First-principles data

Compound & Space group & Case & Theory & Formation enthalpy [eV] \\
\hline
FeB-type TiSi & Pnma & point defect C_i (q = 0), in the titanium-rich limit, using a cell of 32 atoms & DFT (r2SCAN) & 1.7 \\